Computed values

Valence-band holes in Au2BaTe2 (I4_1/amd) was studied in r2SCAN+SOC, where its Seebeck coefficient (1e+18 cm⁻³ doping, 300 K) equals 488 μV/K, its Seebeck coefficient (1e+19 cm⁻³ doping, 300 K) equals 293 μV/K, its Seebeck coefficient (1e+20 cm⁻³ doping, 300 K) equals 125 μV/K and its Seebeck coefficient (1e+21 cm⁻³ doping, 300 K) equals 36 μV/K.
Valence-band holes in BNdPt3 (P4mm) was studied in DFT-HSE06, where its Seebeck coefficient (1e+18 cm⁻³ doping, 300 K) equals 0 μV/K, its Seebeck coefficient (1e+19 cm⁻³ doping, 300 K) equals 0 μV/K, its Seebeck coefficient (1e+20 cm⁻³ doping, 300 K) equals 0 μV/K and its Seebeck coefficient (1e+21 cm⁻³ doping, 300 K) equals 3 μV/K.
Valence-band holes in α-sodium trioxovanadate(V) was studied in r2SCAN+SOC (remark: The holes are so heavy that they may hop rather than move in bands, which the calculation assumes), where its Seebeck coefficient (1e+18 cm⁻³ doping, 300 K) equals 746 μV/K, its Seebeck coefficient (1e+19 cm⁻³ doping, 300 K) equals 547 μV/K, its Seebeck coefficient (1e+20 cm⁻³ doping, 300 K) equals 350 μV/K and its Seebeck coefficient (1e+21 cm⁻³ doping, 300 K) equals 160 μV/K.
Within HSE06+SOC, valence-band holes in magnesium molybdate (MgMoO4) (C2/c) is found to have a Seebeck coefficient (1e+18 cm⁻³ doping, 300 K) of 613 μV/K, a Seebeck coefficient (1e+19 cm⁻³ doping, 300 K) of 415 μV/K, a Seebeck coefficient (1e+20 cm⁻³ doping, 300 K) of 217 μV/K and a Seebeck coefficient (1e+21 cm⁻³ doping, 300 K) of 51 μV/K.
Valence-band holes in Ca2F2Mg5O22Si8 (C2/m) was studied in HSE06+SOC, where its Seebeck coefficient (1e+18 cm⁻³ doping, 300 K) equals 690 μV/K, its Seebeck coefficient (1e+19 cm⁻³ doping, 300 K) equals 492 μV/K, its Seebeck coefficient (1e+20 cm⁻³ doping, 300 K) equals 293 μV/K and its Seebeck coefficient (1e+21 cm⁻³ doping, 300 K) equals 94 μV/K.
Conduction-band electrons in hexagonal zinc telluride (P6_3mc) was studied in HSE06+SOC, where its Seebeck coefficient (1e+18 cm⁻³ doping, 300 K) equals -234 μV/K, its Seebeck coefficient (1e+19 cm⁻³ doping, 300 K) equals -100 μV/K and its Seebeck coefficient (1e+20 cm⁻³ doping, 300 K) equals -60 μV/K.
Conduction-band electrons in Ba2Cu2F2STe (P4mm) was studied in r2SCAN+SOC, where its Seebeck coefficient (1e+18 cm⁻³ doping, 300 K) equals -408 μV/K, its Seebeck coefficient (1e+19 cm⁻³ doping, 300 K) equals -218 μV/K, its Seebeck coefficient (1e+20 cm⁻³ doping, 300 K) equals -71 μV/K and its Seebeck coefficient (1e+21 cm⁻³ doping, 300 K) equals -42 μV/K.
Within r2SCAN+SOC, conduction-band electrons in niobium dioxyfluoride (NbO2F) (Ima2) is found to have a Seebeck coefficient (1e+18 cm⁻³ doping, 300 K) of -601 μV/K, a Seebeck coefficient (1e+19 cm⁻³ doping, 300 K) of -403 μV/K, a Seebeck coefficient (1e+20 cm⁻³ doping, 300 K) of -206 μV/K and a Seebeck coefficient (1e+21 cm⁻³ doping, 300 K) of -42 μV/K.
Within HSE06+SOC, electrons in AlAsO4 (P3121) is found to have a Seebeck coefficient (1e+18 cm⁻³ doping, 300 K) of -402 μV/K, a Seebeck coefficient (1e+19 cm⁻³ doping, 300 K) of -211 μV/K and a Seebeck coefficient (1e+20 cm⁻³ doping, 300 K) of -67 μV/K.
Within HSE06+SOC, electrons in TeSe3O9 (Cc) is found to have a Seebeck coefficient (1e+18 cm⁻³ doping, 300 K) of -618 μV/K, a Seebeck coefficient (1e+19 cm⁻³ doping, 300 K) of -420 μV/K, a Seebeck coefficient (1e+20 cm⁻³ doping, 300 K) of -226 μV/K and a Seebeck coefficient (1e+21 cm⁻³ doping, 300 K) of -63 μV/K.
Within r2SCAN+SOC, holes in Mg3Ta2O8 (C2/c) is found to have a Seebeck coefficient (1e+18 cm⁻³ doping, 300 K) of 731 μV/K, a Seebeck coefficient (1e+19 cm⁻³ doping, 300 K) of 533 μV/K, a Seebeck coefficient (1e+20 cm⁻³ doping, 300 K) of 336 μV/K and a Seebeck coefficient (1e+21 cm⁻³ doping, 300 K) of 153 μV/K.
Conduction-band electrons in Bi2Hf3Pt4Sb2 (I-42m) was studied in HSE06+SOC, where its Seebeck coefficient (1e+18 cm⁻³ doping, 300 K) equals -352 μV/K, its Seebeck coefficient (1e+19 cm⁻³ doping, 300 K) equals -167 μV/K and its Seebeck coefficient (1e+20 cm⁻³ doping, 300 K) equals -47 μV/K.
Within r2SCAN+SOC, valence-band holes in O8SiZr3 (I-42m) is found to have a Seebeck coefficient (1e+18 cm⁻³ doping, 300 K) of 722 μV/K, a Seebeck coefficient (1e+19 cm⁻³ doping, 300 K) of 525 μV/K, a Seebeck coefficient (1e+20 cm⁻³ doping, 300 K) of 331 μV/K and a Seebeck coefficient (1e+21 cm⁻³ doping, 300 K) of 167 μV/K.
Valence-band holes in AlAs4In3 (P-43m) was studied in r2SCAN+SOC (remark: The undoped crystal's own electrons and holes change the coefficient by 10 μV/K or more up to 10¹⁸ per cm³ at 900 K, and the second set's often at heavier doping and lower temperature too. Those values hang on the gap, and on giving electrons and holes the same relaxation time. r2SCAN usually makes a gap too narrow. HSE06 gives these bands a gap of 0.93 eV), where its Seebeck coefficient (1e+18 cm⁻³ doping, 300 K) equals 491 μV/K, its Seebeck coefficient (1e+19 cm⁻³ doping, 300 K) equals 296 μV/K, its Seebeck coefficient (1e+20 cm⁻³ doping, 300 K) equals 130 μV/K and its Seebeck coefficient (1e+21 cm⁻³ doping, 300 K) equals 46 μV/K.
Within r2SCAN+SOC, conduction-band electrons in In2S2Se2Zn (P1) is found to have a Seebeck coefficient (1e+18 cm⁻³ doping, 300 K) of -279 μV/K, a Seebeck coefficient (1e+19 cm⁻³ doping, 300 K) of -110 μV/K and a Seebeck coefficient (1e+20 cm⁻³ doping, 300 K) of -30 μV/K.
Conduction-band electrons in GaInSe2Te2Zn (C2) was studied in r2SCAN+SOC, where its Seebeck coefficient (1e+18 cm⁻³ doping, 300 K) equals -341 μV/K, its Seebeck coefficient (1e+19 cm⁻³ doping, 300 K) equals -164 μV/K and its Seebeck coefficient (1e+20 cm⁻³ doping, 300 K) equals -49 μV/K.